Task: estimate the r2SCAN+rVV10 result for ferroelectric orthorhombic (Pca2_1) ZrO2(111) sandwiched between short-circuited Cr(111) electrodes (6 cation planes thick, bcc Cr strained to fit the film, abrupt single-domain model, polarization counted from cubic fluorite, at the interface that the polarization points away from) (remark: not checked against measurements; the electrode is strained by up to 6.5%; an electrode reconstructed).
Answer: areal density of contacts from the film's O to the electrode's Cr 15.3 per nm², shortest length of contacts from the film's O to the electrode's Cr 1.88 Å, mean length of contacts from the film's O to the electrode's Cr 2.02 Å, areal density of contacts from the film's Zr to the electrode's Cr 30.6 per nm², shortest length of contacts from the film's Zr to the electrode's Cr 2.85 Å and mean length of contacts from the film's Zr to the electrode's Cr 3.31 Å

Task: estimate the DFT (r2SCAN) result for an O atom (bonded to 3 In and 1 Zn; 2.95 Å from the defect) at an O vacancy holding one H (charge +1; as H on metal; the missing O was bonded to 1 Ga and 3 Zn; nearest metals Ga at 1.8 Å, Zn at 2.1 Å, Zn at 2.4 Å, Zn at 2.5 Å and In at 3.2 Å) in amorphous In-Ga-Zn oxide (In:Ga:Zn = 3:2:1) (remark: not checked against measurements; a learned potential made the glass; without the cell's charged background, about 0.2 eV higher per unit of positive charge; with the core hole its sign may differ).
Answer: initial-state O 1s binding-energy shift (relative to its element's mean in the defect-free film) -0.22 eV and initial-state O 1s binding-energy shift (relative to the same atom without the defect) -0.03 eV

Task: estimate the HSE06 on r2SCAN geometries result for Sb-doped ZnTe (F-43m, 6.25% of Te sites substituted, 1.1×10²¹ cm⁻³) (non-SOC calculation, ordered array of charge-neutral dopants, undoped r2SCAN+rVV10 cell parameters) (remark: not checked against measurements).
Answer: number of free holes per dopant 1 and calculated band gap of the undoped host 2.283 eV

Q: What does r2SCAN-D4//ωB97X-D3(BJ) give for the gas-phase oxidative addition NbCp(CO)3 + H2O → NbHCp(OH)(CO)3 (remark: the same calculation in ωB97M-V missed its lab check on activation energies)?
A: The activation enthalpy at 298 K (from separated reactants, singlet path) is 11.1 kJ/mol.

Task: estimate the ωB97M-V//ωB97X-D3(BJ) result for the gas-phase ion-pair formation e⁻ + MgCp(SiMe3) → MgCp⁻ + SiMe3⁺ + e⁻ (remark: not checked against measurements).
Answer: thermochemical threshold energy at 0 K 7.60 eV

Q: What does harmonic transition-state theory on optB88-vdW//rev-vdW-DF2 give for the reaction Ru(EtCp)* + O* → Ru* + cyclo[C(CH2CH3)(O)CHCHCHCH]* on Ru(10-15) (remark: the same calculation in rev-vdW-DF2 missed its lab check on barriers; an adsorbate's ring lies on the surface, and has nearly left its metal; the saddle is only one stage's, and another may be higher; the barrier may be far too high, as the path may not begin at the reactant's lowest pose; DFT didn't follow the whole path)?
A: The log10 of the forward rate constant in s⁻¹ (200 °C, per site at unit coverages) is -15.5, the log10 of the forward rate constant in s⁻¹ (300 °C, per site at unit coverages) is -10.5 and the log10 of the forward rate constant in s⁻¹ (400 °C, per site at unit coverages) is -7.1.

Q: What does harmonic transition-state theory on r2SCAN+rVV10//rev-vdW-DF2 give for the reaction Ir(MeCp)(cod)* → Ir(cyclo[CCH2CH2CHCHCH2CH2CH])(MeCp)* + H* on Ir(111) precovered with 3.7 NH per nm² (1.61 nm² cell, cod: 1,5-cyclooctadiene) (remark: the same calculation in rev-vdW-DF2 missed its lab check on clean surfaces' barriers; the layer has a lower arrangement that the search missed; the search may have missed a lower arrangement of the layer; any barrier to entering the layer is left out; may be too fast, as any rise to the separated fragments isn't counted)?
A: The log10 of the reaction probability per collision from the gas (300 °C, if the layer doesn't block it) is -0.9.

Q: What does PBEsol + harmonic transition-state theory on rescaled r2SCAN geometries and vibrations give for an excess carbon atom in a-Ru70Ta30 (averaged over the simulated samples, no tunneling contribution) (remark: not checked against measurements; for H in metallic glasses such barriers are mostly above the measured ones; a learned potential made the glass; may be off by several orders of magnitude)?
A: The log10 of the diffusivity in m²/s (25 °C) is -28.4, the log10 of the diffusivity in m²/s (100 °C) is -24.0 and the log10 of the diffusivity in m²/s (400 °C) is -16.2.

Task: estimate the LAK on r2SCAN geometries result for an O atom (bonded to 2 In and 1 Ga; 3.94 Å from the defect) at interstitial H (charge +1; as a hydroxyl; nearest metals In at 2.5 Å, In at 2.5 Å, In at 2.7 Å, Ga at 2.7 Å and Ga at 2.7 Å) in a-In-Ga-O (cation ratio In:Ga = 1:2) (remark: such values missed their lab check; a learned potential made the glass).
Answer: quadrupole coupling C_Q of ¹⁷O 3.54 MHz

Task: estimate the HISS result for Si-on-Hf substitutional defect near the amorphous HfO2/amorphous In3GaZn2O8 heterointerface (at a depth of 2.5 Å in amorphous HfO2 from interface 1, 8-fold coordinated by O) (remark: one site in one model; a metastable level in HSE06; involves a charge at which the stack's own anions bond to each other; the same calculation in HSE06 missed its lab check).
Answer: transition level above valence band of amorphous In3GaZn2O8 (+2/+1) 1.97 eV

Q: What does TASK give for an O vacancy with added H near the interface of HfO2/SiO2 on Si(001) (model 2) (depth 0.0 Å in the Si, upper (001) face against SiO2, interface 1) (remark: one site in one model; the same calculation in HSE06 missed its lab check)?
A: The transition level above valence band of Si (+1/-1) is 0.59 eV.

Task: estimate the HSE06-D3(BJ)//r2SCAN+rVV10 with a ωB97M-V cluster correction result for the etch step (*N)2(*NH)SiCl + HF(g) + H2O(g) → (*N)2(*NH)SiF + HCl(g) + H2O(g) (HF replacing Cl, with H2O as the proton's relay) on β-Si3N4(0001) slab covered with 6.0 Cl/nm² and 6.0 NH/nm² (computational cell spanning 1.50 nm² in the surface plane) (remark: r2SCAN+rVV10 missed its lab check on barriers).
Answer: activation barrier (from the adsorbed state) 1.44 eV, transition-state energy (relative to the separated reactants) 0.84 eV, reverse barrier (from the adsorbed products) 1.99 eV and overall barrier (largest rise from any state to a later one, desorption included) 1.44 eV